When Cl6 Mo1 Tl1 [R-3m] is calculated with r2SCAN+U+rVV10, the atomic volume is 26.2 Å3/atom.
We ran DFT-r2SCAN on KTl2SbF6 [P21/c] and found that its atomic volume is 19.9 Å3/atom.
We ran DFT-r2SCAN on Pd1 W1 Zr2 [P4/mmm] and found that its atomic volume is 18.6 Å3/atom.
We ran DFT-r2SCAN on Au2 Pt4 Si7 [C2/m] and found that its atomic volume is 16.5 Å3/atom.